Computed values

Within PET-OMat-S (machine-learned potential), YSiGe [P63/mmc] is found to have an energy relative to the ordered P6/mmm structure of 15.90 meV atom⁻¹.

Within GGA-PBEsol, Ba3Ge4 [Immm] is found to have a ΔHf of -0.60 eV atom⁻¹.